{"formula": "Pt3Rb2S4", "sg": "Fmmm", "case": "S self-interstitial, in the growth that favours it most", "xc": "r²SCAN+rVV10 with HSE06 band edges", "remark": "further charges may be stable", "formation energy with Fermi level in mid gap [eV]": 1.79}
{"formula": "zinc-blende GaSb", "sg": "F-43m", "case": "Be on Ga's site next to a vacancy of Sb", "xc": "HSE", "metastable transition level above valence band (+2/+1) [eV]": 0.29, "metastable transition level below conduction band (+2/+1) [eV]": 0.47, "metastable transition level above valence band (0/-1) [eV]": 0.66, "metastable transition level below conduction band (0/-1) [eV]": 0.09}
{"formula": "TaCuRb2Se4", "sg": "Fddd", "case": "F incorporated on the Se sublattice, in the growth that favours it most", "xc": "r²SCAN+rVV10 with HSE06 band edges", "formation energy with Fermi level in mid gap [eV]": 1.57}
{"formula": "IrPtNiO6", "sg": "P-31c", "case": "(10-12) surface, top layer a half layer of O, then 2 O, a half layer of O and PtIr", "xc": "r²SCAN", "outer atoms move out from slab middle (O) [Å]": 0.07}
{"formula": "La4Bi3", "sg": "I-43d", "case": "neutral La vacancy, La-rich", "xc": "r²SCAN+rVV10", "unrelaxed formation energy [eV]": 2.03, "change of net moment [μB]": -1.7}
{"formula": "Cu4Nb5Si4", "sg": "I4/m", "case": "(001) surface, top layer Cu4Nb5Si4, then Cu4Nb5Si4", "xc": "r²SCAN", "work function [eV]": 4.34}
{"formula": "MgBaO2", "sg": "P4/nmm", "case": "F incorporated on the O sublattice, site 2c at 0.25 0.25 0.66", "xc": "HSE", "transition level above valence band (+1/0) [eV]": 4.17, "transition level below conduction band (+1/0) [eV]": 0.02}
{"formula": "ordered W0.5Mo0.5S2", "sg": "P-3m1", "case": "S self-interstitial, in the growth that favours it most", "xc": "r²SCAN+rVV10 with HSE06 band edges", "remark": "further charges may be stable", "formation energy with Fermi level at valence band top (charge 0) [eV]": 2.65, "formation energy with Fermi level at valence band top (charge -1) [eV]": 4.82, "formation energy with Fermi level at valence band top (charge -2) [eV]": 5.72}
{"formula": "GdV0.5Al0.5O3", "sg": "Pnma", "case": "random-alloy phase", "xc": "r²SCAN+U", "volume [Å³/atom]": 11.0}
{"formula": "Rh5FeSc2B2", "sg": "P4/mbm", "case": "(110) surface, top layer a half layer of Fe, then ScRh2", "xc": "r²SCAN", "surface energy [J/m2]": 2.33}
{"formula": "GaTeCl", "sg": "Pnnm", "case": "Mg on Ga's site", "xc": "r²SCAN+rVV10 with HSE06 band edges", "remark": "further charges may be stable", "emission width at 300 K (electron capture at charge 0) [eV]": 0.61}
{"formula": "SnMoF5", "sg": "C2/c", "case": "(110) surface, ending in Sn over 2 F", "xc": "r²SCAN+U", "calculated gap at face [eV]": 3.72}
{"formula": "Cu3V2O9(O2)", "sg": "C2/m", "case": "(100) surface, ending in 2 O over 4 Cu, from the bulk band edges", "xc": "r²SCAN", "electron affinity [eV]": 6.20}
{"formula": "AlCuP2Se6", "sg": "R3", "case": "As incorporated on the Se sublattice, site 9b at 0.03 0.65 0.98", "xc": "r²SCAN+rVV10 with HSE06 band edges", "unpaired electrons (charge +1)": 0.00, "unpaired electrons (charge 0)": 1, "unpaired electrons (charge -1)": 0.00}
{"formula": "Ta4Na2O11", "sg": "R-3c", "case": "Ta-on-Na antisite defect, in the growth that favours it most", "xc": "r²SCAN with HSE06 band edges", "remark": "further charges may be stable", "formation energy with Fermi level at valence band top (charge +4) [eV]": -13.18, "formation energy with Fermi level at valence band top (charge +3) [eV]": -9.17, "formation energy with Fermi level at valence band top (charge +2) [eV]": -4.55}
{"formula": "IrMgLi2", "sg": "P-43m", "case": "(110) surface, top layer Li, then Li2Mg2Ir2", "xc": "r²SCAN", "work function [eV]": 3.75}
{"formula": "Pd3Nb2S8", "sg": "Pbam", "case": "(100) surface, top layer S, then Pd, S, S, Nb and S, from the bulk band edges", "xc": "HSE", "ionization energy [eV]": 6.00}
{"formula": "AgZnAsO4", "sg": "I-4", "case": "O vacancy, in equilibrium with the phases into which the crystal would decompose", "xc": "r²SCAN with HSE06 band edges", "remark": "further charges may be stable", "formation energy with Fermi level in mid gap [eV]": 1.50}
{"formula": "MgSO4 (magnesium sulphate)", "sg": "Cmcm", "case": "(112) surface, top layer O, then O and O", "xc": "r²SCAN", "filled surface states above valence top [eV]": 0.36, "empty surface states below conduction bottom [eV]": 0.10, "tensile surface stress averaged over directions [N/m]": 0.0}
{"formula": "Lu3B5O12", "sg": "Pmna", "case": "Zr incorporated on the Lu sublattice, site 4e at 0.13 0 0, in the growth that favours it most", "xc": "r²SCAN with HSE06 band edges", "formation energy with Fermi level in mid gap [eV]": -0.08}
{"formula": "ordered Hg0.25Cd0.75Se", "sg": "Pmn21", "case": "Se-on-Hg antisite defect", "xc": "HSE", "transition level above valence band (+2/+1) [eV]": 0.14, "transition level below conduction band (+2/+1) [eV]": 1.00, "transition level above valence band (+1/0) [eV]": 0.32, "transition level below conduction band (+1/0) [eV]": 0.82}
{"formula": "corundum (aluminum oxide)", "case": "Mg incorporated on the Al sublattice, in the growth that favours it most", "xc": "r²SCAN with HSE06 band edges", "remark": "further charges may be stable", "formation energy with Fermi level in mid gap [eV]": -0.39}
{"formula": "Y3CuGeSe7", "sg": "P63", "case": "Ge vacancy, in the growth that favours it most", "xc": "r²SCAN with HSE06 band edges", "remark": "further charges may be stable", "formation energy with Fermi level in mid gap [eV]": 3.07}
{"formula": "tetragonal arsenic(V) oxide", "case": "O-site vacancy, site 8b at 0.16 0.26 0.77, in equilibrium with the phases into which the crystal would decompose", "xc": "r²SCAN with HSE06 band edges", "remark": "further charges may be stable", "formation energy with Fermi level at valence band top (charge +2) [eV]": -3.08, "formation energy with Fermi level at valence band top (charge +1) [eV]": -0.50, "formation energy with Fermi level at valence band top (charge 0) [eV]": 0.81}
{"formula": "MgCu2GeSe4", "sg": "I-42m", "case": "(001) surface, top layer a half layer of Cu, then 2 Se, from the bulk band edges", "xc": "HSE", "ionization energy [eV]": 5.37}
{"formula": "TaTe4I", "sg": "P-1", "case": "Ta-site vacancy", "xc": "r²SCAN+rVV10 with HSE06 band edges", "remark": "further charges may be stable", "zero phonon line (hole capture at charge 0) [eV]": 0.39, "relaxation energy (hole capture at charge 0) [eV]": 0.14, "mean phonon energy (hole capture at charge 0) [meV]": 12, "classical barrier to nonradiative capture (hole capture at charge 0) [eV]": 0.12, "emission peak if radiative (hole capture at charge 0) [eV]": 0.25, "emission width at 300 K (hole capture at charge 0) [eV]": 0.20}
{"formula": "HgCu2O4", "sg": "I41/a", "case": "Cr incorporated on the Cu sublattice", "xc": "r²SCAN with HSE06 band edges", "remark": "further charges may be stable", "emission width at 300 K (electron capture at charge +2) [eV]": 0.25}
{"formula": "ordered Mg0.5Zn0.5O", "sg": "R-3m", "case": "(10-14) surface, top layer MgZnO2, then MgZnO2", "xc": "r²SCAN", "empty surface states below conduction bottom [eV]": 0.29, "tensile surface stress averaged over directions [N/m]": 3.9}
{"formula": "NaGdS2 (sodium gadolinium sulfide)", "sg": "R-3m", "xc": "r²SCAN", "energy above hull [meV/atom]": 0.0, "cohesive energy [eV/atom]": 4.85, "density [g/cm³]": 4.38}
{"formula": "ordered Sc0.25Ga0.75N", "sg": "Cm", "case": "C incorporated on the N sublattice, site 2a at 0.31 0 0.3", "xc": "HSE", "zero phonon line (electron capture at charge 0) [eV]": 2.33, "relaxation energy (electron capture at charge 0) [eV]": 0.64, "mean phonon energy (electron capture at charge 0) [meV]": 58, "lower bound on the Huang Rhys factor (electron capture at charge 0)": 11.0, "classical barrier to nonradiative capture (electron capture at charge 0) [eV]": 1.11, "emission peak if radiative (electron capture at charge 0) [eV]": 1.69}
{"formula": "bronze-phase titania", "case": "(010) surface, top layer TiO2, then TiO2", "xc": "r²SCAN", "outer atoms move out from slab middle (Ti) [Å]": -0.09}
{"formula": "CuAgO2", "sg": "C2/m", "case": "Cl incorporated on the O sublattice", "xc": "r²SCAN with HSE06 band edges", "transition level above valence band (+1/0) [eV]": 0.55, "transition level below conduction band (+1/0) [eV]": 0.34}